Computed values

formula & symmetry & functional & hole self-trapping energy [eV] & depth of the self-trapped hole's level [eV] \\
\hline
monoclinic Li$_3$Cu$_2$Al$_5$S$_{10}$ & P2$_1$ & r2SCAN & 0.12 & 0.32 \\
B7O2N5F2 & P21 & r2SCAN+rVV10 & 0.04 & 0.27 \\
cubic Dy$_3$SbO$_6$ & I2$_1$3 & r2SCAN & 0.87 & 2.00 \\
monoclinic SrCa$_4$O$_5$ & C2/m & r2SCAN & 0.26 & 1.01 \\
orthorhombic TaAsO$_4$ & Pna2$_1$ & r2SCAN & 0.54 & 1.72 \\
NaGaO2 & Pna21 & r2SCAN & 0.68 & 1.85 \\
Li3ScCl6 & P63/mcm & r2SCAN+rVV10 & 0.91 & 2.53 \\
cubic SiO$_2$ & Im$\bar{3}$m & r2SCAN & 0.73 & 2.03 \\